Formula & Symmetry & Case & Method & Remark & Metastable (-/2-) CTL above the VBM [eV] & Metastable (-/2-) CTL below the CBM [eV] \\
\hline
rhombohedral LaAlO$_3$ & #167 & F–vacancy complex (F$_{\mathrm{O}}$–V$_{\mathrm{Al}}$) & hybrid DFT (HSE06) & a level of F_O–v_Al may be missing & 0.87 & 4.59 \\